Task: estimate the RPBE result for a single zinc atom on the (101̄0) face of ruthenium (remark: the same calculation in r2SCAN+rVV10 missed its lab check on metal adatoms; the program warned about an electronic state; the slab's magnetism may be an artefact).
Answer: adsorption energy relative to the free atom (negative = bound) -1.470 eV